r2SCAN+rVV10 run on a free-standing (111) film of 5 cation layers cut from polar orthorhombic (Pca21) HfO2, polar axis c, with 1 NH3 taken up on each face per 45 Å² cell (remark: not checked against measurements) finished: interlayer separation Δz between cation planes 1 and 2 (plane 1 at the positive polar surface) = 2.933 Å, interlayer separation Δz between cation planes 2 and 3 (plane 1 at the positive polar surface) = 2.959 Å, interlayer separation Δz between cation planes 3 and 4 (plane 1 at the positive polar surface) = 2.961 Å, interlayer separation Δz between cation planes 4 and 5 (plane 1 at the positive polar surface) = 2.947 Å